## *CH2CHOH → *CH2COH + *H over Rh(111)
harmonic transition-state theory on RPBE//rev-vdW-DF2 results
log₁₀ of the forward rate constant kf (s⁻¹) at 200 °C: 10.7
log₁₀ of the forward rate constant kf (s⁻¹) at 300 °C: 11.2
log₁₀ of the forward rate constant kf (s⁻¹) at 400 °C: 11.6
log₁₀(k_−1/s⁻¹), reverse step, per site with θ = 1 for each reacting adsorbate, T = 300 °C: 7.2
reactive sticking coefficient at 300 °C (log10): -4.5

## molybdenum phosphide (MoP) (P-6m2), freestanding 0.48-nm-thick (0001)-oriented thin film, conduction along [1-100] at 300 K, 3 layers of atoms, each face ending in molybdenum
PBEsol on rescaled r²SCAN geometries results
remark: not checked against measurements
Sharvin conductance per unit width: 7.57 G₀/nm
ballistic conductance per unit area: 1.24 ×10¹⁵ S/m²
conductance per unit cross section relative to bulk in the ballistic limit: 2.00
fraction of bulk conductivity at the same constant scattering time: 1.59

## InGaZnO4 quenched into the amorphous state at 3 K ps⁻¹, O atom (bonded to 2 In and 1 Ga; 2.82 Å from the defect) at an O vacancy holding one H (charge -1; as H on metal; the missing O was bonded to 1 Ga and 2 Zn; nearest metals Ga at 1.8 Å, Zn at 2.0 Å, Zn at 2.7 Å, Ga at 3.0 Å and Ga at 3.3 Å)
DFT (r2SCAN) results
remark: such values missed their lab check; a learned potential made the glass; metals trap two of the electrons, and in HSE06 such forms are almost never as stable as charge +1; includes a lasting rearrangement of the glass
nuclear quadrupole coupling constant C_Q of ¹⁷O: 5.53 MHz
EFG asymmetry parameter η: 0.49

## *CH3C(C)C(CH2)CH3 → *CH3C(CH2)C(C)CH2 + *H over Ru(10-15)
rev-vdW-DF2 results
remark: this method missed its lab check
forward barrier Ea,fwd, referenced to the adsorbed reactant: 0.13 eV